First-principles data

We ran r2SCAN on Hf4MoWPb2 (P4/mmm) (+3% biaxial strain in the (100) plane) and found that its electronic DOS in a window of about ±0.2 eV centered on the Fermi energy is 0.459 states/eV per atom and its average in-plane normal stress (+ tensile, − compressive) is 3.925 GPa. We ran r2SCAN on Au1 Mn2 Ru1 Sb2 (#115) (+3% axial strain along [110] at fixed cross-section) and found that its electronic DOS in a window of about ±0.2 eV centered on the Fermi energy is 0.542 states/eV per atom, its spin polarization near the Fermi level is 14.25 %, its largest local spin magnetic moment μ_spin is 4.106 μB, its energy relative to the unstrained structure is 7.043 meV/atom and its uniaxial normal stress (compression negative) is 3.639 GPa. We ran HSE06 on CuAu2Sb (Pmmm) (remark: doubtful) and found that its electronic DOS in a window of about ±0.2 eV centered on the Fermi energy is 0.298 states/eV per atom and its average Fermi velocity is 12.12 10⁵ m/s. When Bi1 Ca2 O6 Ru1 (#12) is calculated with MS-B86bl, the electronic DOS in a window of about ±0.2 eV centered on the Fermi energy is 0.056 states/eV per atom, the spin polarization near the Fermi level is 73.97 % and the largest local spin magnetic moment μ_spin is 1.997 μB. When Ge1 Ni1 Zr1 (#129) (pressurized to 10 GPa) is calculated with PBEsol, the electronic DOS in a window of about ±0.2 eV centered on the Fermi energy is 0.492 states/eV per atom. We ran SCAN on As1 Ba2 In3 Sb2 Sr1 (#38) (with the lattice vectors of Na₃Ba₂SrAsSb₂) and found that its electronic DOS in a window of about ±0.2 eV centered on the Fermi energy is 0.407 states/eV per atom. When Hf1 Mg1 Pt1 Zn1 (#131) is calculated with HSEsol+SOC, the electronic DOS in a window of about ±0.2 eV centered on the Fermi energy is 0.310 states/eV per atom. We ran MGGAC on Co1 Pb1 Sc2 (#123) (remark: doubtful) and found that its electronic DOS in a window of about ±0.2 eV centered on the Fermi energy is 0.514 states/eV per atom and its largest local spin magnetic moment μ_spin is 1.351 μB. We ran SCAN on Bi2 O1 Pb4 (#139) and found that its electronic DOS in a window of about ±0.2 eV centered on the Fermi energy is 0.213 states/eV per atom. We ran PBEsol on fluorite-type purple plague (+1% uniaxial deformation along [110]) and found that its electronic DOS in a window of about ±0.2 eV centered on the Fermi energy is 0.304 states/eV per atom, its average Fermi velocity is 10.85 10⁵ m/s, its energy relative to the unstrained structure is 0.511 meV/atom and its uniaxial normal stress (compression negative) is 0.956 GPa. When Pd3 V2 (#139) (+3% axial strain along [110] at fixed cross-section) is calculated with PBEsol, the electronic DOS in a window of about ±0.2 eV centered on the Fermi energy is 1.028 states/eV per atom, the energy relative to the unstrained structure is 9.892 meV/atom and the uniaxial normal stress (compression negative) is 7.709 GPa. We ran HSE06 on In4BiS3 (I4/mmm) (at 1.5 GPa) and found that its electronic DOS in a window of about ±0.2 eV centered on the Fermi energy is 0.303 states/eV per atom.